DFT results

compound  case  theory  remark  result
indium zinc oxide (amorphous, 1 In per 3 Zn)  O atom (bonded to 4 Zn; 3.81 Å from the defect) at an O vacancy (charge 0; the missing O was bonded to 1 In and 3 Zn; nearest metals In at 1.7 Å, Zn at 1.8 Å, Zn at 2.1 Å, Zn at 2.5 Å and In at 3.3 Å)  r2SCAN  such values missed their lab check; a learned potential made the glass; it may ionize in a larger cell  quadrupole coupling C_Q of ¹⁷O 1.34 MHz; field-gradient asymmetry η 0.25
amorphous mixed oxide of indium, gallium and zinc in the atomic proportions 5:1:6  O atom (bonded to 3 In at 2.07 to 2.08 Å), defect-free, melt-quenched sample 5  r2SCAN  such values missed their lab check; a learned potential made the glass  quadrupole coupling C_Q of ¹⁷O 4.76 MHz; field-gradient asymmetry η 0.28
amorphous mixed oxide of indium, gallium and zinc in the atomic proportions 10:1:1  O atom (bonded to 2 In and 1 Ga; 2.61 Å from the defect) at interstitial H (charge -1; as H on metal; nearest metals In at 1.8 Å, Zn at 2.2 Å, In at 2.8 Å, In at 3.2 Å and In at 3.2 Å)  LAK on r²SCAN geometries  such values missed their lab check; a learned potential made the glass; usually not the lowest form at this charge; includes a lasting rearrangement of the glass  quadrupole coupling C_Q of ¹⁷O 4.77 MHz
low-density non-crystalline InGaZnO<sub>4</sub> (mass density 5.24 g/cm³)  O atom (bonded to 2 In and 1 Ga; 3.81 Å from the defect) at an O vacancy with one H 2.3 Å away (charge +1; as H on metal; the missing O was bonded to 1 In, 1 Ga and 1 Zn; the metals nearest to the vacant site are In at 2.1 Å, Zn at 2.4 Å, Ga at 3.3 Å, In at 3.5 Å and Zn at 3.7 Å)  LAK on r²SCAN geometries  such values missed their lab check; a learned potential made the glass; includes a lasting rearrangement of the glass  quadrupole coupling C_Q of ¹⁷O 4.14 MHz
indium gallium oxide (amorphous, 2 In per 1 Ga)  O atom (bonded to 2 In and 2 Ga at 1.89 to 2.37 Å), defect-free, melt-quenched sample 8  r2SCAN  such values missed their lab check; a learned potential made the glass; the sign means little, as η is near 1  quadrupole coupling C_Q of ¹⁷O -2.58 MHz; field-gradient asymmetry η 0.93
gallium zinc oxide (amorphous, 5 Ga per 1 Zn)  O atom (bonded to 3 Ga; 2.93 Å from the defect) at an O vacancy holding one H (charge +1; as H on metal; the missing O was bonded to 3 Ga; nearest metals Ga at 1.7 Å, Ga at 2.3 Å, Ga at 2.5 Å, Ga at 2.9 Å and Ga at 3.3 Å)  r2SCAN  such values missed their lab check; a learned potential made the glass  quadrupole coupling C_Q of ¹⁷O 4.98 MHz; field-gradient asymmetry η 0.39
amorphous mixed oxide of indium, gallium and zinc in the atomic proportions 2:3:1  O atom (bonded to 1 In, 1 Ga and 1 Zn; 3.05 Å from the defect) at interstitial H (charge -1; as a hydroxyl; nearest metals Ga at 2.6 Å, Ga at 2.6 Å, Ga at 2.8 Å, Ga at 3.4 Å and Zn at 3.4 Å)  LAK on r²SCAN geometries  such values missed their lab check; a learned potential made the glass; it may ionize in a larger cell; metals trap two of the electrons, and in HSE06 such forms are almost never as stable as charge +1  quadrupole coupling C_Q of ¹⁷O 4.53 MHz
indium zinc oxide (amorphous, 1 In per 2 Zn)  O atom (bonded to 2 In and 2 Zn; 2.42 Å from the defect) at an O vacancy (charge +2; the missing O was bonded to 2 In and 2 Zn; nearest metals Zn at 2.1 Å, Zn at 2.3 Å, In at 2.4 Å, In at 2.4 Å and Zn at 2.8 Å)  r2SCAN  such values missed their lab check; a learned potential made the glass; includes a lasting rearrangement of the glass  quadrupole coupling C_Q of ¹⁷O -3.42 MHz; field-gradient asymmetry η 0.18
amorphous Ga-Zn oxide (Ga:Zn = 1:1)  O atom (bonded to 1 Ga and 2 Zn at 1.84 to 1.96 Å) (the lower in coupling of 2 such), defect-free, quenched sample 5  HSE06 on r²SCAN geometries  such values missed their lab check; a learned potential made the glass  quadrupole coupling C_Q of ¹⁷O 5.03 MHz
indium gallium oxide (amorphous, 1 In per 5 Ga)  O atom (bonded to 3 Ga at 1.85 to 1.91 Å) (the lower in coupling of 2 such), defect-free, melt-quenched sample 5  r2SCAN  such values missed their lab check; a learned potential made the glass  quadrupole coupling C_Q of ¹⁷O 5.85 MHz; field-gradient asymmetry η 0.17
amorphous mixed oxide of indium, gallium and zinc in the atomic proportions 1:4:1  O atom (bonded to 2 Ga and 1 Zn at 1.87 to 1.94 Å), defect-free, melt-quenched sample 8  r2SCAN  such values missed their lab check; a learned potential made the glass  quadrupole coupling C_Q of ¹⁷O 5.52 MHz; field-gradient asymmetry η 0.27
amorphous mixed oxide of indium, gallium and zinc in the atomic proportions 1:2:1  O atom (bonded to 2 Ga and 1 Zn at 1.79 to 2.02 Å), defect-free, melt-quenched sample 8  HSE06 on r²SCAN geometries  such values missed their lab check; a learned potential made the glass  quadrupole coupling C_Q of ¹⁷O -5.38 MHz